Relaxed structures from a DFT study of Al on Zr's site near the interface of amorphous ZrO2 on amorphous Al2O3

They can include metastable forms and reference structures, such as a clean host or a free molecule. Learned potentials proposed many of the starting structures, and made any amorphous part.

A periodic cell (Al53O158Zr39, charge -1), relaxed in r2SCAN:
250
Lattice="11 0 0 0 11 0 0 0 23.5601" pbc="T T T"
O 0.72 4.47 0.085
Zr 0.042 6.517 0.128
Al 3.28 7.107 0.059
Zr 1.121 9.443 0.341
Zr 4.631 2.253 0.433
O 2.347 0.125 0.529
O 9.629 3.063 0.483
O 3.732 5.386 0.52
O 7.101 7.195 0.512
Zr 8.133 1.793 0.802
Zr 4.462 9.966 0.968
O 10.095 8.212 1.075
Zr 8.076 8.837 1.1
O 1.656 7.546 1.187
O 4.394 7.749 1.375
O 8.556 10.914 1.4
O 0.861 1.888 1.624
O 7.492 4.92 1.585
O 6.284 9.746 1.707
Zr 5.411 5.755 1.836
O 4.391 1.063 1.988
O 5.029 3.668 1.977
Zr 0.016 3.756 2.138
O 10.321 5.777 2.07
O 0.793 9.799 2.32
O 7.03 1.687 2.603
Zr 2.09 0.561 2.743
O 3.38 9.867 2.682
O 1.672 4.236 3
Zr 10.843 7.913 3.037
O 8.438 8.95 3.159
O 6.713 6.662 3.329
Zr 3.166 7.916 3.265
Zr 7.316 10.773 3.312
Zr 8.311 5.28 3.436
O 4.082 6.113 3.376
O 9.5 3.485 3.548
Zr 5.172 2.417 3.627
O 1.51 6.917 3.693
O 3.305 1.558 4.115
O 6.956 3.906 4.25
O 9.486 6.89 4.285
O 8.892 0.423 4.41
O 0.965 0.705 4.425
Zr 2.615 5.049 4.535
O 6.168 9.62 4.549
O 4.391 3.936 4.691
O 0.143 8.877 4.83
Zr 7.504 7.919 4.87
Zr 8.349 2.374 5.024
O 6.39 1.475 5.139
O 3.542 8.382 5.188
Zr 10.497 10.71 5.535
O 1.804 3.445 5.581
O 7.598 5.971 5.666
Zr 2.319 1.434 5.964
Zr 5.85 4.805 5.962
O 8.932 8.961 5.977
O 1.55 6.044 6.08
O 10.059 1.839 6.164
Zr 10.626 7.267 6.216
Zr 4.812 9.5 6.245
O 10.197 5.243 6.3
O 4.128 0.472 6.403
O 4.176 5.939 6.47
O 7.807 3.358 6.726
O 6.511 8.35 6.675
O 1.309 10.853 6.753
O 4.969 3.334 7.169
Zr 0.807 4.2 7.18
O 7.783 0.763 7.498
Zr 5.777 1.471 7.467
O 1 8.163 7.458
Zr 2.83 6.984 7.558
Zr 7.867 9.671 7.647
O 9.946 10.507 7.607
Zr 8.598 5.074 7.661
O 1.693 2.344 7.853
O 6.544 5.359 7.932
O 9.377 7.108 7.927
O 3.711 8.821 7.969
O 5.838 10.379 8.007
Zr 9.539 1.672 8.187
O 10.148 3.631 8.21
O 1.577 5.56 8.504
Zr 0.759 9.938 8.516
Zr 5.173 4.35 9.015
O 4.148 1.116 9.076
O 6.247 2.529 9.213
O 0.009 0.858 9.495
O 4.131 6.165 9.462
O 8.39 9.298 9.513
O 3.329 3.709 9.554
Zr 4.309 10.114 9.589
O 8.77 5.226 9.739
Zr 2.216 1.921 9.82
O 2.207 10.557 9.825
O 8.799 2.239 10.02
Zr 9.559 7.285 10.035
O 0.032 8.776 10.051
O 5.756 8.552 10.205
Zr 2.23 5.368 10.429
O 2.309 7.5 10.368
O 1.197 3.659 10.676
O 5.799 10.978 10.835
Al 8.998 3.821 10.859
Zr 5.477 1.942 11.005
O 5.507 4.103 11.083
Zr 4.426 7.376 11.148
O 10.843 6.233 11.151
Zr 7.295 9.639 11.2
Zr 10.155 0.921 11.396
O 3.566 1.758 11.504
O 3.64 9.234 11.517
O 8.386 7.793 11.58
Zr 1.51 8.969 11.632
O 8.22 0.37 11.926
O 1.15 1.443 11.857
O 10.09 2.919 12.006
O 8.058 4.446 12.215
O 3.213 5.927 12.229
Al 0.803 3.263 12.34
O 6.089 6.597 12.281
O 10.867 10.121 12.289
Al 6.356 4.852 12.364
Al 2.634 1.267 12.949
O 6.394 2.123 12.871
Al 10.783 6.309 12.913
Al 7.523 7.351 13.128
O 1.131 7.509 13.147
O 6.997 9.115 13.185
O 0.595 4.794 13.29
O 2.047 10.48 13.423
Al 8.063 1.391 13.471
O 2.119 2.922 13.579
O 9.071 6.323 13.685
O 4.173 0.672 13.816
O 9.834 0.882 13.772
Al 2.716 6.606 13.833
Al 0.259 10.716 14.027
O 6.536 4.628 14.116
Al 8.331 4.582 14.125
O 3.564 8.202 14.13
Al 5.57 1.561 14.347
O 8.618 2.861 14.429
Al 3.544 10.033 14.412
O 6.993 0.506 14.686
O 4.33 5.876 14.7
Al 6.834 9.735 14.835
Al 1.472 4.081 14.858
O 6.747 7.316 14.917
O 0.807 1.184 15.128
Al 10.185 2.144 15.1
Al 4.899 7.545 15.188
O 1.912 5.821 15.272
Al 5.319 4.612 15.355
O 5.17 9.523 15.44
O 10.733 9.667 15.365
O 10.798 3.813 15.548
O 5.167 2.803 15.573
O 8.176 9.186 15.844
O 8.392 5.219 15.973
O 3.038 10.782 15.955
Al 8.169 7.309 16.081
Al 2.162 1.322 16.231
O 2.365 3.187 16.18
O 9.951 7.089 16.368
O 9.551 1.213 16.464
Al 9.286 10.414 16.541
Al 10.2 5.188 16.612
Al 0.03 8.469 16.641
O 4.307 7.388 16.856
Al 2.208 6.235 16.997
O 5.812 4.889 17.082
Al 4.338 10.281 17.159
Al 5.461 2.39 17.332
O 1.595 7.919 17.306
O 5.26 0.722 17.483
O 7.202 2.842 17.538
Al 7.605 4.653 17.504
O 0.667 5.506 17.553
Al 8.46 1.644 17.745
O 7.339 7.15 17.68
O 10.335 9.696 17.797
O 7.999 10.96 17.824
O 2.458 1.529 17.937
Al 2.501 3.371 17.964
Al 5.598 7.617 18.003
O 9.535 4.352 18.102
O 3.155 5.177 18.079
O 5.531 9.337 18.209
O 2.963 10.048 18.379
O 4.364 3.158 18.592
Al 4.866 4.975 18.646
Al 2.113 8.637 18.849
Al 6.881 10.209 18.911
O 1.126 3.524 19.127
Al 0.107 5.032 19.219
O 9.104 2.034 19.309
O 7.579 5.102 19.25
Al 2.668 0.478 19.432
O 5.29 6.575 19.364
Al 10.668 10.354 19.411
Al 7.989 6.936 19.455
O 9.72 6.816 19.647
O 0.835 0.602 19.726
O 7.656 8.819 19.713
Al 8.777 3.817 19.761
O 0.66 8.959 19.817
O 3.031 7.896 20.134
O 1.104 6.215 20.157
O 6.681 0.402 20.275
Al 0.969 2.275 20.368
O 5.322 4.417 20.45
O 2.72 1.968 20.466
Al 3.95 3.184 20.563
Al 10.989 7.529 20.586
O 9.427 10.757 20.569
Al 8.242 1.255 20.71
O 10.222 4.213 20.72
O 3.737 10.608 20.74
O 7.804 3.019 21.039
Al 2.681 6.286 20.974
Al 5.703 6.06 21.178
O 7.253 6.928 21.18
O 2.958 4.501 21.31
Al 5.255 0.274 21.433
Al 7.234 8.665 21.425
Al 3.954 8.848 21.352
O 5.045 2.203 21.571
O 5.645 9.341 21.7
Al 6.349 3.443 21.831
O 4.307 6.933 21.914
O 0.422 2.374 22.068
O 0.03 8.049 22.283
Al 9.495 10.599 22.325
O 8.441 0.991 22.477
Al 10.335 3.823 22.524
O 6.356 5.047 22.604
O 1.943 6.328 22.622
O 8.383 9.259 22.619
O 9.4 5.466 22.913
O 3.106 8.903 23.004
Al 2.48 4.522 23.086
O 0.04 10.938 23.054
O 5.112 0.355 23.209
O 2.751 2.75 23.408
Al 1.267 1.501 23.456
O 6.574 2.683 23.484
Al 7.751 5.654 23.517

A periodic cell (Al53O158Zr39, charge +2, net moment 1 μB), relaxed in HSE06:
250
Lattice="11 0 0 0 11 0 0 0 23.5601" pbc="T T T"
O 0.713 4.45 0.073
Zr 0.005 6.463 0.155
Zr 1.15 9.417 0.23
Zr 4.614 2.175 0.428
O 2.359 0.085 0.483
O 9.612 3.002 0.492
O 3.882 5.32 0.507
O 6.89 7.111 0.497
Zr 8.093 1.742 0.768
O 9.758 7.957 1.028
Zr 7.903 8.764 1.013
Zr 4.39 9.952 1.04
O 8.428 10.841 1.331
O 1.266 7.621 1.37
O 4.29 7.685 1.484
O 0.857 1.834 1.585
O 7.47 4.906 1.554
O 6.183 9.672 1.78
Zr 5.465 5.705 1.892
O 4.328 0.974 2.001
O 5.005 3.6 2.06
Zr 0.009 3.684 2.079
O 10.235 5.607 2.051
O 0.57 9.932 2.131
O 6.987 1.601 2.609
Zr 2.042 0.541 2.705
O 3.195 9.752 2.732
Zr 10.724 8.141 2.839
O 1.714 4.178 2.899
O 8.477 8.929 3.074
Zr 8.436 5.306 3.321
O 6.796 6.639 3.338
Zr 7.377 10.687 3.28
O 4.062 6.02 3.428
Zr 3.148 7.819 3.378
O 9.561 3.482 3.542
Zr 5.202 2.338 3.61
O 1.369 7 3.846
O 3.29 1.615 4.092
O 8.959 0.516 4.243
O 7.062 3.896 4.188
O 9.591 6.933 4.248
O 1.002 0.674 4.392
Zr 2.758 4.706 4.431
O 6.181 9.594 4.547
O 0.165 9.002 4.702
Zr 8.414 2.39 4.908
O 4.54 3.841 4.874
Zr 7.626 7.883 4.867
O 6.42 1.555 5.2
O 3.633 8.155 5.325
Zr 10.434 10.707 5.484
O 1.728 3.341 5.585
O 7.748 5.947 5.678
Zr 0.36 7.165 5.677
O 8.791 9.288 5.768
Zr 2.333 1.368 5.912
Zr 6.193 4.601 6.018
O 2.017 5.872 6.014
O 10.142 1.78 6.089
Zr 4.93 9.401 6.243
O 4.199 0.385 6.356
O 10.529 5.514 6.478
O 8.05 3.454 6.609
O 6.58 8.254 6.647
O 1.325 10.833 6.698
O 4.546 5.717 7.023
O 7.882 0.693 7.349
Zr 5.881 1.302 7.274
Zr 0.984 4.203 7.269
O 1.162 8.07 7.323
O 5.359 3.236 7.404
Zr 8.823 5.267 7.627
Zr 3.08 6.944 7.564
O 10.039 10.417 7.563
Zr 7.997 9.475 7.654
O 1.858 2.366 7.874
Zr 9.582 1.665 7.976
O 6.861 5.254 8.01
O 8.997 7.491 8.045
O 3.797 8.798 8.02
O 5.94 10.302 7.989
O 10.248 3.62 8.162
Zr 0.83 9.852 8.396
O 1.856 5.541 8.541
Zr 5.206 4.713 8.901
O 4.388 1.242 9.095
O 6.83 2.109 9.266
O 10.767 0.911 9.488
O 8.06 2.427 9.495
O 2.262 10.777 9.515
O 8.975 5.446 9.634
O 4.207 6.325 9.637
O 8.475 9.542 9.647
Zr 4.373 10.204 9.569
O 3.651 3.648 9.746
Zr 2.328 1.934 9.8
Zr 9.489 7.533 10.03
O 0.172 8.759 10.066
O 5.705 8.669 10.336
Zr 2.469 5.317 10.527
O 1.363 3.679 10.672
O 2.291 7.388 10.72
O 5.908 4.156 10.829
O 5.786 0.127 10.866
Zr 5.359 2.099 10.983
Al 9.459 4.618 11.112
Zr 7.259 9.775 11.232
Zr 10.207 0.81 11.427
O 10.498 6.13 11.36
Zr 4.387 7.554 11.383
O 3.509 9.414 11.398
O 3.535 1.706 11.54
O 10.069 2.987 11.574
O 8.312 7.898 11.578
O 8.214 0.586 11.824
O 1.125 1.426 11.83
Zr 1.486 8.926 11.777
Al 0.742 3.244 12.275
O 8.191 4.722 12.299
Al 6.452 4.924 12.294
O 3.323 5.788 12.322
O 6.072 6.657 12.291
O 10.818 10.081 12.348
O 6.28 2.232 12.822
Al 2.575 1.268 12.985
Al 10.727 6.335 13.098
Al 7.508 7.441 13.148
O 1.127 7.457 13.224
O 6.992 9.212 13.189
O 0.418 4.714 13.311
Al 8.027 1.518 13.399
O 2.003 10.463 13.445
O 2.028 2.92 13.549
O 9.854 0.981 13.692
O 9.041 6.512 13.848
O 4.096 0.724 13.873
Al 2.771 6.53 13.883
O 3.654 8.191 13.901
O 6.503 4.664 14.059
Al 0.221 10.742 14.091
Al 8.294 4.685 14.192
Al 5.517 1.623 14.327
O 8.63 2.947 14.335
Al 3.539 10.056 14.419
O 6.97 0.595 14.597
O 4.309 5.922 14.765
Al 6.813 9.832 14.832
Al 1.404 4.023 14.877
O 6.726 7.349 14.897
Al 10.141 2.177 15.099
O 0.764 1.18 15.15
Al 4.921 7.597 15.161
Al 5.324 4.649 15.346
O 1.863 5.768 15.264
O 5.135 9.556 15.362
O 10.678 9.671 15.382
O 5.15 2.858 15.551
O 10.757 3.808 15.615
O 8.129 9.225 15.836
O 8.356 5.22 15.99
Al 8.166 7.329 16.042
O 2.96 10.702 15.973
O 2.324 3.134 16.175
Al 2.125 1.274 16.257
O 9.455 1.222 16.407
O 9.93 7.098 16.407
Al 9.242 10.424 16.561
Al 10.147 5.186 16.666
Al 10.995 8.482 16.673
O 4.319 7.505 16.817
Al 2.106 6.202 17.001
O 5.783 4.921 17.075
Al 4.292 10.253 17.174
Al 5.413 2.394 17.304
O 1.566 7.907 17.315
O 5.193 0.726 17.373
O 7.147 2.859 17.547
Al 7.554 4.679 17.535
O 0.598 5.515 17.612
Al 8.41 1.663 17.73
O 7.345 7.126 17.66
O 10.31 9.723 17.806
O 7.962 10.978 17.821
O 2.398 1.497 17.956
Al 2.465 3.342 17.96
O 3.105 5.178 18.037
Al 5.607 7.62 17.978
O 9.463 4.346 18.119
O 5.527 9.348 18.202
O 2.947 10.026 18.423
O 4.303 3.151 18.551
Al 4.8 4.968 18.611
Al 2.088 8.615 18.869
Al 6.875 10.198 18.907
O 1.103 3.531 19.139
O 9.077 2.01 19.292
Al 0.062 5.031 19.281
O 7.539 5.102 19.291
O 5.258 6.565 19.326
Al 8.002 6.922 19.438
Al 10.64 10.345 19.427
Al 2.623 0.464 19.456
O 9.727 6.769 19.678
O 7.668 8.803 19.668
O 0.802 0.587 19.762
Al 8.731 3.785 19.76
O 0.618 8.932 19.822
O 2.971 7.873 20.188
O 6.646 0.378 20.276
O 1.06 6.167 20.292
Al 0.932 2.272 20.365
O 5.261 4.382 20.403
O 2.685 1.964 20.471
Al 3.901 3.181 20.582
Al 10.97 7.517 20.627
O 9.387 10.728 20.575
Al 8.218 1.222 20.686
O 10.18 4.151 20.729
O 3.684 10.599 20.785
O 7.755 2.96 21.015
Al 2.652 6.271 21.047
Al 5.738 6.011 21.086
O 7.251 6.936 21.157
Al 3.943 8.848 21.335
Al 5.226 0.24 21.444
O 2.934 4.498 21.373
Al 7.209 8.666 21.358
O 4.988 2.18 21.611
O 5.628 9.331 21.647
Al 6.315 3.393 21.812
O 4.36 6.901 21.878
O 0.414 2.352 22.077
O 0.068 8.037 22.336
Al 9.458 10.571 22.329
O 8.421 0.974 22.471
Al 10.311 3.785 22.522
O 6.388 5 22.502
O 8.323 9.232 22.598
O 2.028 6.356 22.784
O 9.375 5.428 22.915
O 0.037 10.885 23.004
Al 2.507 4.505 23.143
O 3.168 8.835 23.056
O 5.095 0.289 23.238
Al 1.269 1.467 23.421
O 2.759 2.73 23.45
O 6.532 2.659 23.503
Al 7.708 5.638 23.464
Al 3.547 7.03 23.525

A periodic cell (Al53O158Zr39, charge +1), relaxed in HSE06:
250
Lattice="11 0 0 0 11 0 0 0 23.5601" pbc="T T T"
O 0.727 4.473 0.094
Zr 0.04 6.499 0.171
Zr 1.117 9.442 0.326
Zr 4.622 2.202 0.443
O 2.328 0.107 0.496
O 9.614 3.036 0.49
O 3.876 5.328 0.491
O 7.004 7.144 0.506
Zr 8.102 1.764 0.787
O 9.918 8.117 1.001
Zr 7.973 8.807 1.011
Zr 4.421 9.966 1.027
O 8.479 10.875 1.333
O 4.339 7.688 1.446
O 1.376 7.587 1.463
O 0.854 1.876 1.607
O 7.466 4.902 1.587
O 6.232 9.701 1.74
Zr 5.432 5.699 1.918
O 4.332 0.993 1.996
O 5.008 3.605 2.044
Zr 0 3.727 2.106
O 10.241 5.708 2.074
O 0.6 9.91 2.218
O 6.973 1.599 2.591
O 3.198 9.768 2.648
Zr 2.041 0.551 2.724
Zr 10.688 8.043 2.92
O 1.659 4.189 2.99
O 8.492 8.896 3.062
Zr 3.043 7.811 3.244
Zr 7.376 10.698 3.303
Zr 8.377 5.289 3.393
O 3.985 6.027 3.376
O 6.731 6.615 3.363
O 9.528 3.498 3.544
Zr 5.188 2.356 3.633
O 1.342 6.874 3.962
O 3.292 1.598 4.101
O 8.979 0.523 4.224
O 7.006 3.869 4.211
O 9.542 6.905 4.293
O 0.995 0.678 4.417
Zr 2.683 4.812 4.52
O 6.189 9.582 4.519
O 4.485 3.909 4.809
O 0.14 8.948 4.751
Zr 8.377 2.377 4.933
Zr 7.587 7.875 4.866
O 3.589 8.285 5.093
O 6.429 1.485 5.162
Zr 10.422 10.701 5.497
O 1.745 3.356 5.64
O 7.721 5.903 5.663
O 8.721 9.318 5.743
Zr 0.361 7.136 5.797
Zr 2.339 1.364 5.931
Zr 6.09 4.636 6.037
O 10.078 1.751 6.143
O 1.991 5.875 6.22
Zr 4.859 9.354 6.184
O 4.184 0.343 6.316
O 10.5 5.463 6.516
O 8.034 3.422 6.626
O 6.529 8.195 6.601
O 1.31 10.834 6.718
O 4.451 5.682 7.076
O 5.232 3.187 7.249
Zr 5.835 1.27 7.334
O 7.815 0.677 7.432
Zr 0.965 4.156 7.362
O 1.114 8.043 7.447
O 9.984 10.374 7.543
Zr 8.768 5.223 7.639
Zr 7.929 9.456 7.63
O 1.853 2.318 7.902
Zr 3.006 6.859 7.899
O 5.923 10.219 7.945
Zr 9.479 1.671 8.03
O 6.804 5.189 8.006
O 8.944 7.438 8.013
O 3.78 8.748 7.984
O 10.213 3.596 8.227
Zr 0.779 9.871 8.412
O 1.733 5.423 8.761
Zr 5.151 4.546 8.906
O 4.366 1.035 8.977
O 6.71 2.421 9.218
O 10.733 0.847 9.448
O 8.084 2.593 9.618
O 4.23 6.225 9.582
O 8.428 9.507 9.626
Zr 4.378 10.093 9.563
O 3.908 3.237 9.749
O 8.956 5.402 9.694
O 2.221 10.63 9.683
Zr 2.385 1.873 9.823
Zr 9.429 7.544 9.987
O 0.045 8.89 10.067
O 2.284 7.539 10.294
O 5.755 8.594 10.268
O 1.53 3.652 10.66
Al 8.851 3.969 10.736
O 5.792 0.074 10.811
Zr 5.363 2.085 10.893
O 5.862 4.201 10.887
Zr 1.671 5.674 10.86
O 10.795 6.453 11.141
Zr 4.433 7.374 11.211
Zr 7.226 9.749 11.218
Zr 10.202 0.697 11.382
O 3.572 1.487 11.529
O 10.041 2.855 11.471
O 3.595 9.235 11.479
O 8.319 7.87 11.592
Zr 1.521 9.012 11.633
O 8.22 0.525 11.833
O 1.111 1.393 11.793
Al 0.715 3.19 12.157
O 8.167 4.572 12.227
Al 6.441 4.902 12.327
O 3.171 5.988 12.263
O 6.068 6.637 12.307
O 10.854 10.046 12.377
O 6.287 2.228 12.794
Al 10.681 6.399 12.926
Al 2.578 1.251 12.967
O 0.533 4.835 12.957
Al 7.483 7.442 13.149
O 1.14 7.5 13.085
O 6.982 9.206 13.199
Al 8.029 1.495 13.374
O 2.025 10.485 13.424
O 1.972 2.914 13.501
O 9.871 0.96 13.677
O 9.052 6.431 13.724
O 4.075 0.766 13.946
Al 2.741 6.643 13.884
O 6.548 4.686 14.079
Al 8.338 4.658 14.141
O 3.553 8.245 14.133
Al 0.251 10.737 14.078
Al 5.526 1.653 14.301
O 8.645 2.923 14.311
Al 3.525 10.071 14.451
O 6.973 0.611 14.595
O 4.316 5.938 14.723
Al 1.471 4.031 14.828
Al 6.818 9.853 14.832
O 6.739 7.356 14.913
Al 10.168 2.174 15.05
O 0.782 1.187 15.145
O 1.85 5.79 15.214
Al 4.908 7.619 15.197
Al 5.347 4.685 15.342
O 10.774 3.883 15.428
O 5.161 9.585 15.411
O 10.699 9.688 15.385
O 5.168 2.891 15.54
O 8.144 9.253 15.834
O 8.383 5.23 15.958
O 2.952 10.706 16.002
Al 8.156 7.377 16.074
Al 2.144 1.286 16.246
O 2.332 3.154 16.154
O 9.493 1.259 16.402
O 9.928 7.126 16.373
Al 9.268 10.455 16.55
Al 10.162 5.205 16.602
Al 0.004 8.501 16.674
O 4.334 7.482 16.854
Al 2.123 6.218 16.969
O 5.813 4.948 17.068
Al 4.314 10.279 17.174
Al 5.433 2.418 17.289
O 1.573 7.915 17.313
O 5.204 0.754 17.389
O 7.168 2.874 17.526
Al 7.589 4.682 17.508
O 0.612 5.513 17.556
Al 8.438 1.692 17.72
O 7.354 7.167 17.675
O 7.982 0.008 17.806
O 10.321 9.745 17.805
O 2.419 1.524 17.942
Al 2.486 3.363 17.947
O 3.121 5.189 18.002
Al 5.618 7.647 18.006
O 9.494 4.342 18.069
O 5.544 9.374 18.214
O 2.965 10.044 18.427
O 4.328 3.181 18.539
Al 4.819 4.993 18.599
Al 2.105 8.631 18.867
Al 6.901 10.228 18.904
O 1.116 3.551 19.119
Al 0.083 5.055 19.246
O 9.093 2.037 19.287
O 7.581 5.122 19.259
O 5.265 6.578 19.335
Al 2.643 0.49 19.45
Al 8.028 6.944 19.434
Al 10.659 10.37 19.429
Al 8.758 3.809 19.749
O 9.759 6.781 19.651
O 7.702 8.839 19.666
O 0.822 0.615 19.753
O 0.631 8.952 19.813
O 1.101 6.193 20.237
O 2.991 7.905 20.193
O 6.667 0.405 20.271
Al 0.951 2.303 20.363
O 5.288 4.406 20.404
O 2.705 1.998 20.451
Al 3.928 3.207 20.578
Al 10.999 7.527 20.617
O 9.413 10.772 20.576
Al 8.235 1.254 20.689
O 10.205 4.186 20.718
O 3.699 10.635 20.781
O 7.779 2.996 21.01
Al 2.674 6.295 21.04
Al 5.755 6.033 21.098
O 7.262 6.963 21.127
Al 5.242 0.274 21.439
O 2.947 4.519 21.36
Al 7.223 8.69 21.354
Al 3.94 8.889 21.351
O 5.014 2.205 21.594
O 5.638 9.353 21.641
Al 6.34 3.417 21.821
O 4.371 6.915 21.879
O 0.425 2.378 22.076
O 0.096 8.024 22.321
Al 9.466 10.608 22.332
O 8.424 1.005 22.471
Al 10.326 3.816 22.529
O 6.427 5.029 22.509
O 8.348 9.259 22.577
O 2.031 6.369 22.768
O 9.408 5.459 22.934
O 0.033 10.903 23.032
Al 2.513 4.516 23.134
O 3.163 8.854 23.06
O 5.09 0.32 23.225
Al 1.264 1.492 23.442
O 2.763 2.743 23.441
O 6.544 2.676 23.498
Al 7.741 5.632 23.514
Al 3.549 7.047 23.516
